## Ir₃Si₂ (space group P3̄m1), +2% biaxial strain in the (0001) plane, other dimensions held
HSE12s results
DOS near EF (about ±0.2 eV): 0.179 states/eV per atom

## V3In2 (space group R-3m), at 2 GPa
AM05 results
calculated bandgap: 0.00 eV